At the r²SCAN level, Pd2NiIn3 (P4/mmm) shows a density of states N(E) averaged over approximately E_F ± 0.4 eV of 0.366 states/eV per atom. According to HISS, Sn substituting for Bi in Sr3Bi2Se6 (R-3m) (1 in 6) (remark: doubtful) has a calculated widest band gap in the vicinity of the Fermi level of 0.591 eV.